{"formula": "TiNbS3Se", "sg": "P3m1", "xc": "PET-OMAD-S (machine-learned potential)", "remark": "doubtful: it includes the strain energy of another functional's geometry", "ΔH_f [eV per atom]": -1.11}
{"formula": "NiMn", "sg": "P4/mmm", "xc": "LAK", "remark": "doubtful: it includes the strain energy of another functional's geometry", "ΔH_f [eV per atom]": 0.01}
{"formula": "Ga2Al3P3As2", "sg": "Imm2", "xc": "GGA-PBE", "ΔH_f [eV per atom]": -0.49}
{"formula": "Mn2RuCo", "sg": "Pmmm", "xc": "r²SCAN", "remark": "doubtful: it includes the strain energy of another functional's geometry", "ΔH_f [eV per atom]": 0.23}
{"formula": "alpha-Sr3P2O8", "sg": "R-3m", "observed": "formation enthalpy -985.4 kcal/mol (298 K)", "xc": "r²SCAN", "remark": "doubtful: it includes the strain energy of another functional's geometry", "ΔH_f [eV per atom]": -3.21}
{"formula": "Nd10CrGe2Si3", "sg": "Fmm2", "xc": "GGA-PBE", "ΔH_f [eV per atom]": -0.46}
{"formula": "VCoNiSi6", "sg": "I4mm", "xc": "MACE-MPA-0 (machine-learned potential)", "ΔH_f [eV per atom]": -0.30}
{"formula": "WHfS4", "sg": "P-3m1", "xc": "r2SCAN+D3(BJ)", "ΔH_f [eV per atom]": -1.23}
{"formula": "LaScO3 (lanthanum scandate)", "sg": "P3m1", "xc": "GGA-PBEsol", "ΔH_f [eV per atom]": -3.39}
{"formula": "MgZn2-type BaMg2", "observed": "formation enthalpy -6.4 kJ/mol, or -0.022 eV/atom (MgZn2 type (C14), 298 K)", "xc": "r²SCAN", "ΔH_f [eV per atom]": -0.09}
{"formula": "Zn2SeTe", "sg": "P3m1", "xc": "GGA-PBEsol", "ΔH_f [eV per atom]": -0.50}
{"formula": "SrAl2Ag", "sg": "P4/mmm", "xc": "PET-OMat-S (machine-learned potential)", "ΔH_f [eV per atom]": -0.08}